Computed values

PBEsol on r²SCAN+rVV10 geometries run on short-circuited TiN(111)/Hf₀.₅Zr₀.₅O₂(001)/TiN(111) capacitor with a polar Pca2_1 film and Ti-terminated electrodes, 8 cation planes thick, ordered alloy, rock-salt TiN strained to fit the film, abrupt single-domain model, polarization counted from cubic fluorite, with 1/2 O removed for each outermost cation at its top interface, polarized away from the top interface (remark: not checked against measurements; the film became distorted at an interface; the reference film became distorted at an interface; includes any change in the interface's reconstruction) finished: uncorrected oxygen removal energy at the stoichiometric interface with respect to O₂ at 0 K = 5.29 eV per O removed